Simulation summary

Calculations on the aqueous oxidation of the Ge-Ge bond of GeH2(GeH3)-GeH3 (a cluster model of germanium) by H2O2 with H3O⁺ (3 further explicit waters, etchant at 1 mol/L, its parts already together, one-step oxidation) with ωB97M-V/C-PCM//B3LYP-D4 (remark: this method missed its lab check) yield a G_rel of the reactant complex (RC) at 25 °C, with the infinitely separated reactants set to zero of 38.5 kJ mol⁻¹ and a ΔGPC relative to isolated reactants (T = 25 °C) of -332.1 kJ mol⁻¹.

Calculations on Ge–O bond cleavage in Ge(OH)2F-OGe(OH)3 (a cluster model of GeO2) by OH⁻ in aqueous solution (3 further explicit waters, etchant at 1 mol/L, associative path) with r2SCAN-D4/SMD//B3LYP-D4 (remark: this method missed its lab check) yield a G_rel of the reactant complex (RC) at 25 °C, with the infinitely separated reactants set to zero of -42.6 kJ mol⁻¹, a relative Gibbs energy of TS1 (Ge-O bond forming and H transfer, 25 °C, separated reactants taken as zero) of -26.2 kJ mol⁻¹, a Gibbs free energy of the intermediate (adduct) relative to the separated reactants at 25 °C of -74.7 kJ mol⁻¹, a G_rel(TS2) at 25 °C (Ge–O bond rupture, isolated reactants = 0) of -23.3 kJ mol⁻¹ and a ΔGPC relative to isolated reactants (T = 25 °C) of -70.2 kJ mol⁻¹.

Calculations on Ge–Si bond cleavage in Ge(OH)3-SiH3 (a cluster model of SiGe) by OH⁻ in aqueous solution (3 further explicit waters, etchant at 1 mol/L, associative path) with PBE0-D3(BJ)/SMD//B3LYP-D4 (remark: this method missed its lab check) yield a G_rel of the reactant complex (RC) at 25 °C, with the infinitely separated reactants set to zero of 5.9 kJ mol⁻¹, a ΔG‡(TS1) vs. separated reactants (Ge–O formation, 25 °C) of 29.1 kJ mol⁻¹, a G(first intermediate, adduct) − G(separated reactants) at 25 °C of 17.8 kJ mol⁻¹, a G_rel(TS2) at 25 °C (Ge–Si bond rupture, isolated reactants = 0) of 78.0 kJ mol⁻¹, a relative free energy of the bond-cleaved second intermediate bearing a new group on its center (25 °C, sum of isolated reactants set to zero) of 73.5 kJ mol⁻¹ and a G(TS3, H transfer) − G(isolated reactants) at 25 °C of 77.8 kJ mol⁻¹.

Calculations on the aqueous cleavage of the Ti-N bond of Ti(NH2)3-NHTi(NH2)3 (a cluster model of a nitrogen-rich nitride of Ti) by HF (3 further explicit waters, etchant at 1 mol/L, a path on which the metal first binds the new group) with ωB97M-V/SMD//B3LYP-D4 (remark: this method missed its lab check; includes the metal's uptake of water; the metal may hold too few waters; forms with a further bridge, which can be much lower, were left out) yield a G_rel of the reactant complex (RC) at 25 °C, with the infinitely separated reactants set to zero of -378.0 kJ mol⁻¹, a ΔG‡(TS1) vs. separated reactants (Ti–F formation, 25 °C) of -376.5 kJ mol⁻¹, a Gibbs free energy change from the separated reactants to the bond-intact intermediate bearing a new non-water ligand on the metal center at 25 °C of -417.6 kJ mol⁻¹, a G_rel(TS2) at 25 °C (Ti–N bond rupture, isolated reactants = 0) of -391.6 kJ mol⁻¹ and a ΔGPC relative to isolated reactants (T = 25 °C) of -404.6 kJ mol⁻¹.

Calculations on the scission by aqueous HF2⁻ of the Nb–N bond in a NbO(OH)2-NHNbO(OH)2 cluster modeling the oxidized surface of niobium nitride (3 further explicit waters, etchant at 1 mol/L, a path on which the metal first binds the new group) with PBE0-D3(BJ)/SMD//B3LYP-D4 (remark: this method missed its lab check; includes the metal's uptake of water; the metal may hold too few waters; forms with a further bridge, which can be much lower, were left out) yield a G_rel of the reactant complex (RC) at 25 °C, with the infinitely separated reactants set to zero of -34.8 kJ mol⁻¹, a ΔG‡(TS1) vs. separated reactants (Nb–F formation, 25 °C) of -12.7 kJ mol⁻¹, a Gibbs energy change at 25 °C from the separated reactants to the first intermediate (bond uncleaved, metal bearing a new group other than water) of -80.3 kJ mol⁻¹, a free energy of the second transition state (formation of the Nb–F bond) relative to the isolated reactants at 25 °C of -63.5 kJ mol⁻¹, a Gibbs free energy of the second intermediate (bond intact, new non-water ligand on the metal) relative to the separated reactants at 25 °C of -89.9 kJ mol⁻¹ and a ΔGPC relative to isolated reactants (T = 25 °C) of -125.8 kJ mol⁻¹.

With ωB97M-V/SMD//B3LYP-D4, we obtain for the aqueous cleavage of the Al-O bond of [Al(OH)(H2O)4-OH2]²⁺ by water (3 further explicit waters, in pure water, water exchange) (remark: this method missed its lab check; continuum solvation is poor at so high a charge) a G_rel of the reactant complex (RC) at 25 °C, with the infinitely separated reactants set to zero of -18.7 kJ mol⁻¹, a free energy change from the separate reactants to the Al-O bond-breaking transition state at 25 °C of 12.9 kJ mol⁻¹ and a ΔGPC relative to isolated reactants (T = 25 °C) of -20.6 kJ mol⁻¹.

With DLPNO-CCSD(T)/CBS//B3LYP-D4 plus ωB97M-V/SMD solvation, we obtain for Si–Si bond oxidation in SiH(SiH3)(OH)-SiH3 (Si cluster model) by aqueous HO2⁻ (3 further explicit waters, etchant at 1 mol/L, multistep oxidation) (remark: this method missed its lab check) a G_rel of the reactant complex (RC) at 25 °C, with the infinitely separated reactants set to zero of -15.1 kJ mol⁻¹, a ΔG‡(TS1) vs. separated reactants (Si–O formation, 25 °C) of 19.0 kJ mol⁻¹, a Gibbs free energy of the intermediate (adduct) relative to the separated reactants at 25 °C of 5.1 kJ mol⁻¹, a free energy of the second transition state (Si–O bond forming, Si–Si and O–O bonds breaking, hydrogen transfer) with respect to the isolated reactants at 25 °C of 11.1 kJ mol⁻¹ and a ΔGPC relative to isolated reactants (T = 25 °C) of -553.2 kJ mol⁻¹.

Calculations on the cleavage of the Si–O bond in the Ga silicate model cluster Si(OH)3-OGa(OH)2(H2O) by aqueous OH⁻ (3 further explicit waters, etchant at 1 mol/L, associative path) with ωB97M-V/C-PCM//B3LYP-D4 (remark: this method missed its lab check; includes the metal's uptake of water; the metal may hold too few waters; forms with a further bridge, which can be much lower, were left out) yield a G_rel of the reactant complex (RC) at 25 °C, with the infinitely separated reactants set to zero of -86.4 kJ mol⁻¹, a free energy of activation from the separated reactants to the first transition state at 25 °C (Si–O bond formation with 2 hydrogen transfers) of 22.1 kJ mol⁻¹, a Gibbs free energy of the intermediate (adduct) relative to the separated reactants at 25 °C of -36.0 kJ mol⁻¹, a G_rel(TS2) at 25 °C (Si–O bond rupture, isolated reactants = 0) of -27.3 kJ mol⁻¹ and a ΔGPC relative to isolated reactants (T = 25 °C) of -67.0 kJ mol⁻¹.